r²SCAN+U shifted to the HSE06 gap run on UTlGeO₅ (C2/c) finished: refractive index for 589 nm light polarised at an angle of 11° to the a-axis = 2.04, refractive index for 589 nm light polarised parallel to the b-axis = 2.08, refractive index at 589 nm at 14° to the c axis = 2.08
r²SCAN run on AlGa₂Ti₆ (P-62m) finished: rigidity modulus = 55.9 GPa, Young's modulus = 144 GPa, Poisson's ratio σ = 0.29, ρ_calc = 4.99 g/cm3, hydrostatic bulk modulus = 112 GPa, universal anisotropy = 1.4
r²SCAN run on MgCo2Ga (P4/mmm) finished: ρλ along the worst axis = 26.2 ×10⁻¹⁶ Ω m²
r²SCAN run on LaPdAl4 (Pmma) finished: magnitude of e²qQ/h at the Pd site = 41.1 MHz, maximum palladium nuclear quadrupole resonance (NQR) frequency = 11.2 MHz
r²SCAN run on Ga₅InAg₆ (C2/m) finished: average volume per atom = 17.7 Å3/atom
r²SCAN+U run on VCrPbO₅ (C2/c) finished: n-type DOS effective mass = 2.1 m₀, effective conduction band density of states (300 K) = 7.5e+19 cm^-3, ΔE to next CB (same spin) = 0.43 eV, m_h* = 6.8 m₀, valence-band density-of-states effective mass = 11 m₀, 300 K effective density of valence-band states N_V = 8.6e+20 cm^-3
r²SCAN run on In₂Au₄Ca₃ (C2/m) finished: average volume per atom = 23.8 Å3/atom
HSE06 run on BiFeVO5 (P-1) finished: calculated energy gap = 2.16 eV
r²SCAN run on Ga₄RhCoY₂ (Amm2) finished: 4s orbital population per Ga atom (occupied states) = 1.1, occupied Ga 4s band center relative to the Fermi level = -6.65 eV, 4p orbital population per Ga atom (occupied states) = 2.2, occupied Ga 4p band center relative to the Fermi level = -2.84 eV
r²SCAN run on GaTi₆C (R-3) finished: 3d orbital population per Ti atom (occupied states) = 2.9, occupied Ti 3d band center relative to the Fermi level = -1.39 eV, 4s orbital population per Ga atom (occupied states) = 1.2, occupied Ga 4s band center relative to the Fermi level = -6.80 eV, 4p orbital population per Ga atom (occupied states) = 2.9, occupied Ga 4p band center relative to the Fermi level = -2.32 eV
r²SCAN+rVV10 run on C₉H₁₀AgNO₂ (P2₁) finished: B/G = 2.29, longitudinal sound velocity v_L = 3.73 km s⁻¹, shear-wave speed c_s = 1.96 km s⁻¹, average sound speed v_avg = 2.19 km s⁻¹, θ_D = 311 K, κ_ph,min = 0.97 W/mK
r²SCAN+rVV10 run on U₂AgTl₃S₆ (C2/m) finished: average Bader volume per Tl atom = 29.0 Å3, average Bader volume per Ag atom = 20.2 Å3, average Bader volume per U atom = 19.4 Å3, average Bader volume per S atom = 26.7 Å3